Relaxed structures from a DFT study of Te on P's site at the In core of the 90° Shockley partial in InP (F-43m)

They can include metastable forms and reference structures, such as a clean host or a free molecule. Learned potentials proposed many of the starting structures, and made any amorphous part.

The defect in the dipole's cell (In288P287Te, charge +2, net moment 1 μB), relaxed in r2SCAN:
576
Lattice="20.4103 -20.5032 0.021 22.9027 20.5032 -0.0398 0 0 16.707" pbc="T T T"
P 11.428 -10.689 0.035
P 21.14 -7.262 0.004
P 28.303 -7.264 0.001
In 8.934 -6.393 0.026
In 16.345 -6.403 0.001
In 23.55 -6.398 0.001
In 30.701 -6.429 0.022
P 30.781 -3.864 0.008
P 37.687 -3.93 -0.001
P 16.513 -3.848 0.016
P 23.699 -3.838 -0.003
In 3.902 -2.987 0.029
In 18.957 -2.984 0.008
P 19.353 -0.447 0.01
In 1.085 0.433 0.001
In 8.183 0.45 0.029
P 36.878 2.933 -0.007
P 22.072 2.989 -0.006
In 17.385 3.906 -0.006
In 24.49 3.863 -0.011
P 17.44 6.446 0.005
P 24.597 6.417 -0.005
P 31.884 6.352 0.041
In 34.31 7.23 -0.003
In 19.833 7.282 -0.004
In 27.017 7.256 0.001
P 12.648 9.801 -0.015
P 19.836 9.831 0.004
P 27.048 9.82 -0.005
In 15.043 10.633 0.032
In 22.23 10.687 -0.008
In 29.467 10.662 0.01
P 22.172 13.245 -0.015
P 29.431 13.232 -0.008
In 17.388 14.026 -0.004
In 24.573 14.093 -0.019
P 24.414 16.649 -0.032
In 19.629 17.493 -0.032
P 8.854 -3.827 0.05
P 3.513 -0.444 0.06
In 31.867 3.772 0.114
P 15.003 13.178 0.089
In 14.563 0.602 0.193
In 33.182 -3.087 0.288
P 33.932 -0.617 0.901
In 12.049 0.635 1.412
P 36.004 -0.631 1.741
P 12.745 -3.708 1.935
In 12.672 -6.297 2.036
P 30.052 -0.499 2.006
In 25.391 0.445 1.992
In 40.84 0.45 2.04
P 11.435 3.063 1.994
In 6.757 3.903 2.021
In 13.799 3.966 2.037
In 9.066 7.293 2.027
P 22.837 20.058 2.049
P 17.623 -17.506 2.088
In 20.03 -16.644 2.093
P 19.912 -14.093 2.091
P 27.087 -14.06 2.072
In 15.03 -13.27 2.098
In 22.315 -13.234 2.09
P 15.04 -10.689 2.096
P 22.286 -10.681 2.087
P 29.448 -10.674 2.077
In 31.858 -9.893 2.087
In 10.215 -9.78 2.117
In 17.468 -9.828 2.096
In 24.685 -9.819 2.086
P 31.842 -7.358 2.093
P 17.523 -7.261 2.102
P 24.723 -7.266 2.085
P 10.234 -7.187 2.1
In 19.951 -6.407 2.094
In 27.122 -6.42 2.084
P 27.23 -3.864 2.075
P 5.207 -3.824 2.103
P 20.112 -3.847 2.105
In 36.508 -3.144 2.101
In 22.536 -2.968 2.084
In 29.625 -3.04 2.093
In 15.285 -2.934 2.064
P 15.865 -0.439 2.142
P 22.949 -0.428 2.061
In 4.753 0.44 2.117
In 18.256 0.431 2.123
P 4.398 2.983 2.069
P 18.5 2.983 2.086
P 25.71 2.992 2.064
In 35.544 3.712 2.08
In 28.165 3.82 2.073
In 20.899 3.854 2.085
P 35.511 6.309 2.072
P 21.001 6.409 2.087
P 28.243 6.389 2.082
P 13.843 6.491 2.079
In 30.676 7.229 2.133
In 16.252 7.272 2.093
In 23.402 7.276 2.085
P 16.244 9.814 2.116
P 23.432 9.835 2.082
P 30.705 9.813 2.097
In 18.635 10.663 2.094
In 25.841 10.688 2.082
P 18.58 13.214 2.095
P 25.802 13.252 2.071
In 20.964 14.083 2.077
In 28.212 14.115 2.081
P 20.821 16.639 2.06
In 23.2 17.511 2.057
In 34.223 -6.538 2.223
In 7.63 -2.942 2.164
P 7.221 -0.396 2.219
P 33.035 2.88 2.251
P 34.161 -4.001 2.41
In 32.353 0.412 2.652
P 12.186 -0.389 3.852
In 28.832 0.427 4.038
In 37.078 0.423 3.99
In 11.618 -2.892 4.093
P 26.448 -0.44 4.129
P 39.559 -0.438 4.055
P 14.91 2.987 4.119
P 36.85 2.966 4.148
P 7.915 3.131 4.145
In 39.286 3.838 4.129
In 10.308 3.969 4.09
P 10.262 6.497 4.12
P 24.428 16.646 4.141
In 19.623 17.526 4.134
P 21.231 -17.515 4.178
In 23.625 -16.648 4.177
P 16.277 -14.106 4.179
P 23.506 -14.1 4.177
In 18.696 -13.248 4.177
In 25.896 -13.239 4.17
P 11.423 -10.686 4.194
P 18.681 -10.689 4.177
P 25.854 -10.693 4.174
In 28.25 -9.865 4.169
In 13.835 -9.772 4.172
In 21.093 -9.831 4.176
P 21.145 -7.274 4.175
P 28.248 -7.327 4.175
P 13.862 -7.183 4.151
In 30.66 -6.59 4.187
In 16.317 -6.371 4.183
In 23.55 -6.405 4.172
In 9.023 -6.274 4.191
P 30.64 -4.068 4.166
P 37.693 -3.905 4.205
P 16.436 -3.806 4.19
P 23.698 -3.85 4.166
P 9.06 -3.662 4.193
In 3.925 -2.996 4.181
In 18.908 -2.967 4.179
In 26.1 -2.986 4.162
P 3.544 -0.45 4.17
P 19.357 -0.435 4.235
In 1.13 0.44 4.15
In 14.649 0.43 4.197
In 21.793 0.438 4.176
P 29.359 2.946 4.183
P 22.086 2.987 4.166
In 17.314 3.837 4.165
In 24.505 3.855 4.155
P 31.88 6.346 4.243
P 17.404 6.392 4.182
P 24.614 6.417 4.165
In 19.803 7.25 4.174
In 34.31 7.227 4.163
In 12.662 7.305 4.168
In 27.033 7.273 4.166
P 12.641 9.838 4.175
P 19.825 9.805 4.177
P 27.075 9.844 4.164
In 15.051 10.62 4.212
In 22.219 10.674 4.171
In 29.495 10.717 4.175
P 22.168 13.232 4.163
P 29.501 13.303 4.157
In 17.39 14.044 4.189
In 24.566 14.089 4.156
In 8.258 0.626 4.325
In 31.851 3.766 4.333
P 15.023 13.156 4.265
In 32.925 -3.125 4.49
P 32.253 -0.636 5.128
In 10.973 0.635 5.81
P 30.174 -0.632 5.949
P 36.12 -0.503 6.136
In 40.811 0.436 6.143
P 20.121 -3.852 6.247
In 29.585 -3.126 6.24
In 7.618 -2.958 6.234
In 25.362 0.46 6.245
P 4.395 2.994 6.248
P 11.428 3.094 6.193
In 20.893 3.842 6.249
In 13.85 3.883 6.233
In 28.13 3.851 6.244
P 13.834 6.43 6.243
P 35.56 6.396 6.25
In 9.069 7.293 6.222
P 25.798 13.241 6.242
In 20.965 14.092 6.247
In 28.208 14.099 6.234
P 20.82 16.65 6.222
In 23.201 17.522 6.218
P 22.845 20.072 6.186
P 17.601 -17.516 6.259
In 20.016 -16.657 6.263
P 19.902 -14.102 6.268
P 27.087 -14.053 6.269
In 15.073 -13.226 6.266
In 22.307 -13.244 6.266
P 15.056 -10.658 6.253
P 22.278 -10.689 6.267
P 29.45 -10.671 6.26
In 31.854 -9.868 6.289
In 10.217 -9.785 6.279
In 17.484 -9.819 6.262
In 24.676 -9.827 6.261
P 17.536 -7.259 6.253
P 24.709 -7.276 6.264
P 31.843 -7.332 6.3
P 10.233 -7.191 6.278
In 19.961 -6.406 6.26
In 27.11 -6.448 6.266
In 12.672 -6.308 6.261
P 27.193 -3.896 6.263
P 5.198 -3.843 6.26
P 12.741 -3.714 6.263
In 36.5 -3.05 6.277
In 22.543 -2.976 6.254
In 15.258 -2.912 6.294
P 7.059 -0.441 6.309
P 22.955 -0.438 6.259
In 4.653 0.446 6.264
In 18.115 0.438 6.299
P 18.482 2.98 6.255
P 25.691 3.003 6.253
In 35.638 3.836 6.276
In 6.759 3.912 6.264
P 20.999 6.402 6.259
P 28.232 6.412 6.262
In 16.235 7.254 6.272
In 23.403 7.265 6.251
In 30.663 7.255 6.306
P 16.239 9.8 6.298
P 23.431 9.826 6.256
P 30.701 9.832 6.268
In 18.633 10.649 6.266
In 25.841 10.677 6.251
P 18.588 13.199 6.266
In 34.234 -6.527 6.369
P 15.637 -0.371 6.396
P 33.219 2.937 6.431
P 34.186 -3.985 6.487
In 33.842 0.461 6.823
P 10.536 -0.449 8.09
In 29.13 0.433 8.191
In 37.358 0.402 8.167
P 21.221 -17.518 8.35
In 25.893 -13.196 8.348
P 25.874 -10.651 8.35
In 13.85 -9.81 8.348
In 28.277 -9.814 8.347
P 13.9 -7.235 8.322
In 16.346 -6.404 8.345
P 8.859 -3.831 8.336
P 16.519 -3.848 8.318
P 23.699 -3.838 8.349
In 3.917 -2.981 8.334
In 18.962 -2.983 8.34
In 26.105 -2.959 8.343
In 11.284 -2.916 8.256
P 39.745 -0.454 8.276
P 19.363 -0.447 8.334
P 26.643 -0.432 8.26
In 1.113 0.434 8.334
In 21.771 0.444 8.324
P 36.878 2.934 8.345
P 7.937 3.023 8.332
P 22.074 2.991 8.341
P 29.392 2.973 8.31
P 15.012 3.116 8.342
In 10.295 3.94 8.309
In 24.492 3.864 8.339
In 39.29 3.853 8.322
P 24.598 6.419 8.347
P 10.257 6.471 8.308
In 34.31 7.23 8.341
In 12.663 7.269 8.333
In 19.836 7.286 8.349
P 12.649 9.804 8.341
P 27.049 9.822 8.347
In 22.233 10.691 8.343
P 22.177 13.249 8.337
P 29.433 13.234 8.331
In 17.389 14.027 8.35
In 24.578 14.098 8.329
P 24.426 16.656 8.306
In 19.63 17.493 8.32
In 23.61 -16.645 8.352
P 16.28 -14.092 8.359
P 23.511 -14.092 8.352
In 18.699 -13.237 8.359
P 11.427 -10.689 8.362
P 18.676 -10.676 8.357
In 21.091 -9.821 8.355
P 21.14 -7.262 8.355
P 28.303 -7.262 8.356
In 8.938 -6.398 8.36
In 23.55 -6.398 8.353
In 30.702 -6.428 8.378
P 30.78 -3.863 8.364
P 37.688 -3.929 8.352
P 3.556 -0.434 8.383
In 8.17 0.475 8.404
In 17.392 3.911 8.351
P 31.884 6.352 8.39
P 17.443 6.45 8.359
In 27.018 7.258 8.352
P 19.839 9.835 8.357
In 15.044 10.634 8.387
In 29.468 10.664 8.358
P 15.004 13.18 8.443
In 14.578 0.604 8.541
In 31.867 3.772 8.466
In 33.182 -3.087 8.643
P 33.932 -0.616 9.256
In 12.09 0.629 9.796
P 36.005 -0.63 10.094
P 12.829 -3.736 10.231
In 7.488 -2.851 10.281
In 25.389 0.445 10.343
P 17.624 -17.506 10.439
In 20.032 -16.644 10.442
P 19.913 -14.092 10.443
P 27.081 -14.051 10.424
In 15.031 -13.272 10.45
In 22.316 -13.235 10.441
P 15.039 -10.69 10.445
P 22.286 -10.681 10.44
P 29.447 -10.669 10.433
In 31.858 -9.892 10.444
In 17.468 -9.827 10.447
In 24.685 -9.818 10.441
P 31.843 -7.357 10.447
P 24.721 -7.265 10.44
P 10.255 -7.22 10.422
In 19.952 -6.403 10.444
In 27.12 -6.419 10.439
In 12.7 -6.321 10.389
P 27.227 -3.862 10.43
P 5.15 -3.839 10.444
P 20.108 -3.843 10.448
In 22.533 -2.967 10.433
In 29.622 -3.039 10.448
In 15.363 -2.925 10.384
P 30.05 -0.498 10.36
P 22.946 -0.426 10.409
In 40.849 0.45 10.384
P 4.38 2.997 10.421
P 18.517 2.99 10.437
P 25.709 2.991 10.415
P 11.434 3.05 10.374
In 35.544 3.713 10.432
In 28.164 3.817 10.425
In 6.741 3.913 10.402
In 20.911 3.859 10.436
In 13.798 3.962 10.403
P 35.51 6.31 10.421
P 21.006 6.414 10.439
P 28.241 6.385 10.434
P 13.845 6.488 10.438
In 9.061 7.298 10.392
In 16.252 7.273 10.448
In 23.406 7.278 10.437
P 23.431 9.837 10.435
P 30.705 9.807 10.447
In 18.636 10.665 10.447
In 25.839 10.686 10.432
P 18.582 13.216 10.448
P 25.8 13.251 10.424
In 20.966 14.086 10.429
In 28.213 14.1 10.413
P 20.829 16.642 10.41
In 23.209 17.514 10.4
P 22.85 20.062 10.382
In 10.225 -9.815 10.453
P 17.523 -7.258 10.45
In 36.51 -3.143 10.455
P 15.926 -0.429 10.465
In 18.303 0.437 10.457
In 4.741 0.46 10.473
In 30.676 7.222 10.484
P 16.245 9.815 10.47
In 34.223 -6.537 10.577
P 7.199 -0.342 10.59
P 33.034 2.88 10.604
P 34.163 -4 10.765
In 32.352 0.412 11.006
P 12.372 -0.334 12.205
In 37.083 0.425 12.341
In 12.03 -2.81 12.44
P 39.567 -0.437 12.402
In 28.828 0.425 12.392
P 21.219 -17.515 12.532
In 23.61 -16.644 12.536
P 16.277 -14.105 12.532
P 23.502 -14.096 12.531
In 18.697 -13.247 12.53
In 25.895 -13.24 12.528
P 11.425 -10.694 12.548
P 18.679 -10.687 12.53
P 25.853 -10.693 12.529
In 28.247 -9.862 12.524
In 13.839 -9.785 12.526
In 21.092 -9.829 12.529
P 21.141 -7.271 12.529
P 28.247 -7.324 12.529
P 13.877 -7.193 12.507
In 30.659 -6.589 12.541
In 9.025 -6.519 12.547
In 16.33 -6.366 12.536
In 23.548 -6.403 12.526
P 30.639 -4.068 12.52
P 16.45 -3.801 12.544
P 23.69 -3.847 12.521
In 3.902 -2.971 12.536
In 18.922 -2.963 12.533
In 26.094 -2.985 12.516
P 3.526 -0.434 12.522
P 26.442 -0.438 12.485
In 1.114 0.44 12.5
In 14.776 0.448 12.549
In 21.801 0.438 12.53
P 29.357 2.944 12.537
P 14.945 3.005 12.474
P 22.09 2.988 12.52
P 36.851 2.968 12.501
P 7.875 3.088 12.494
In 39.288 3.838 12.481
In 10.26 3.947 12.47
In 17.336 3.852 12.518
In 24.508 3.851 12.509
P 17.415 6.404 12.535
P 24.611 6.413 12.518
P 10.256 6.483 12.474
In 34.311 7.219 12.517
In 12.653 7.296 12.525
In 19.811 7.257 12.527
In 27.029 7.261 12.52
P 12.639 9.831 12.529
P 19.827 9.81 12.531
P 27.061 9.83 12.518
In 22.221 10.677 12.524
In 29.481 10.679 12.529
P 22.169 13.234 12.517
P 29.465 13.269 12.512
In 17.39 14.044 12.542
In 24.566 14.089 12.511
P 24.419 16.646 12.494
In 19.629 17.526 12.485
P 37.698 -3.904 12.557
Te 9.105 -3.604 12.565
P 19.369 -0.431 12.589
P 31.88 6.344 12.597
In 15.049 10.618 12.566
P 15.024 13.155 12.619
In 8.37 0.571 12.726
In 31.85 3.764 12.687
In 32.925 -3.124 12.843
P 32.252 -0.636 13.482
In 10.85 0.593 14.008
P 30.173 -0.632 14.303
P 36.123 -0.503 14.488
In 40.808 0.435 14.497
P 11.434 3.039 14.527
P 22.841 20.073 14.543
P 17.597 -17.517 14.615
In 20.011 -16.657 14.621
P 19.901 -14.101 14.623
P 27.083 -14.064 14.625
In 15.073 -13.227 14.622
In 22.307 -13.244 14.622
P 15.056 -10.658 14.613
P 22.277 -10.689 14.622
P 29.448 -10.673 14.613
In 31.852 -9.871 14.641
In 17.483 -9.817 14.617
In 24.676 -9.828 14.616
P 17.535 -7.255 14.613
P 24.707 -7.276 14.618
In 19.961 -6.403 14.617
In 27.108 -6.447 14.62
In 12.697 -6.32 14.615
P 5.118 -3.871 14.631
P 27.19 -3.895 14.616
P 20.114 -3.847 14.613
In 29.583 -3.126 14.593
In 36.502 -3.05 14.629
In 22.538 -2.975 14.613
P 22.949 -0.436 14.623
In 25.358 0.459 14.603
P 4.372 3.001 14.609
P 18.493 2.983 14.611
P 25.689 3.002 14.61
In 20.9 3.843 14.605
In 28.129 3.848 14.6
In 35.639 3.837 14.631
In 6.748 3.894 14.601
In 13.827 3.868 14.576
P 13.835 6.419 14.593
P 21 6.402 14.613
P 28.231 6.408 14.617
P 35.559 6.398 14.608
In 9.063 7.289 14.57
In 16.232 7.251 14.625
In 23.404 7.263 14.606
P 23.427 9.823 14.61
P 30.7 9.825 14.626
In 18.632 10.648 14.62
In 25.835 10.669 14.609
P 18.588 13.198 14.62
P 25.789 13.231 14.597
In 20.964 14.091 14.602
In 28.201 14.075 14.611
P 20.82 16.65 14.578
In 23.201 17.523 14.579
In 10.227 -9.818 14.651
P 31.843 -7.333 14.653
P 10.255 -7.222 14.667
In 34.234 -6.528 14.722
P 12.806 -3.726 14.675
In 15.318 -2.909 14.68
P 6.962 -0.382 14.677
In 18.142 0.441 14.666
In 4.584 0.453 14.652
In 30.662 7.248 14.662
P 16.239 9.797 14.652
P 34.187 -3.985 14.84
P 15.678 -0.369 14.773
P 33.219 2.937 14.785
In 7.433 -2.858 14.853
In 33.843 0.461 15.175
P 10.554 -0.436 16.37
In 29.13 0.433 16.545
In 37.358 0.401 16.522
In 11.271 -2.889 16.622
P 39.745 -0.454 16.633
P 26.643 -0.433 16.615
In 10.298 3.927 16.615
P 21.216 -17.518 16.71
In 23.606 -16.645 16.716
P 16.28 -14.092 16.715
P 23.51 -14.092 16.711
In 18.699 -13.237 16.714
In 25.895 -13.203 16.7
P 18.676 -10.676 16.711
P 25.875 -10.656 16.704
In 13.849 -9.807 16.71
In 21.09 -9.821 16.709
In 28.276 -9.816 16.699
P 13.898 -7.231 16.691
In 26.105 -2.959 16.698
In 21.764 0.443 16.693
P 7.941 3.006 16.67
P 29.392 2.973 16.666
P 15.006 3.11 16.687
In 39.288 3.853 16.678
P 10.257 6.462 16.651
In 12.661 7.265 16.677
